{"formula": "Ag6TeO6", "sg": "R-3", "case": "(11-20) facet, 10.3-Å-thick slab", "xc": "SG4", "calculated lowest direct band-gap energy E_dir [eV]": 0.465}
{"formula": "Cu3AsS4", "sg": "P-43m", "case": "Ta_{As} center, 1 of 4 replaced", "xc": "DFT-PBEsol", "remark": "doubtful: the average over energy may be far from the value at the Fermi level itself, and can even change the other way", "density of states N(E) averaged over approximately E_F ± 0.4 eV [states/eV per atom]": 0.392}
{"formula": "perovskite ZnGeO3", "sg": "Pnma", "case": "Cu_{Zn} center, 1 of 8 replaced", "xc": "DFT-HSE06", "remark": "doubtful: it includes the strain energy of another functional's geometry", "energy of substitution [eV]": 2.01}
{"formula": "KNaLiRhH6", "sg": "F-43m", "xc": "DFT (LDA)", "E_form [eV/atom]": -0.47}
{"formula": "Ba2PtZn3Ga4", "sg": "P-4m2", "case": "Al_{Pt} center, 1 of 4 replaced", "xc": "DFT-PBEsol", "density of states N(E) averaged over approximately E_F ± 0.4 eV [states/eV per atom]": 0.484}
{"formula": "Nb3Te4", "sg": "P63/m", "case": "Cu substituting for Nb, 1 in 12", "xc": "DFT-r2SCAN", "lattice constant a [angstrom]": 10.84, "unit-cell edge length c [angstrom]": 3.737, "doped-site bond distance d_avg, averaged over the 8 nearest neighbours [angstrom]": 2.938, "volume change per atom [%]": 1.293}
{"formula": "Cs2AgBiCl6", "sg": "I4/m", "case": "(100) facet, 15.1-Å-thick slab", "xc": "DFT-PBEsol", "E_surf [J m⁻²]": 0.22}
{"formula": "ordered Mg0.75Zn0.25Cu2", "sg": "Cm", "case": "Ag_{Cu} center (site 3 of 4), 1 of 24 replaced", "xc": "r²SCAN+SOC", "density of states N(E) averaged over approximately E_F ± 0.4 eV [states/eV per atom]": 0.359}
{"formula": "VWMoRu", "sg": "F-43m", "xc": "LAK", "density of states N(E) averaged over approximately E_F ± 0.4 eV [states/eV per atom]": 0.877}
{"formula": "Ni6SbTe2", "sg": "I4mm", "case": "(100) facet, 3.8-Å-thick slab", "xc": "DFT-r2SCAN", "average nearest-neighbour interatomic distance [angstrom]": 2.419, "distance between the top and bottom atomic planes of the slab [angstrom]": 3.268, "smallest interatomic separation [angstrom]": 2.300}
{"formula": "Pd5Au4Bi", "sg": "P4/mmm", "case": "(110) facet, 4.7-Å-thick slab", "xc": "r²SCAN+SOC", "density of states N(E) averaged over approximately E_F ± 0.2 eV [states/eV per atom]": 0.642}
{"formula": "KBr3", "sg": "R-3m", "case": "(11-20) facet, 10.6-Å-thick slab", "xc": "TASK", "calculated energy gap [eV]": 2.71}
{"formula": "Ru2CuAl3", "sg": "P4/nmm", "case": "(100) surface, 4.2 Å film", "xc": "DFT-HSE06", "work function [eV]": 4.49}
{"formula": "Al3Ga3P5As", "sg": "P1", "xc": "DFT-r2SCAN", "V/N [Å³ per atom]": 20.8}
{"formula": "Ti2Ru3Ni2Al3", "sg": "P4mm", "case": "(110) facet, 8.5-Å-thick slab", "xc": "DFT-HSE06", "calculated energy gap [eV]": 0.00}
{"formula": "KAu3Sn3", "sg": "Pmmn", "case": "(001) surface, 9.3 Å film", "xc": "DFT-PBEsol", "density of states N(E) averaged over approximately E_F ± 0.2 eV [states/eV per atom]": 0.415}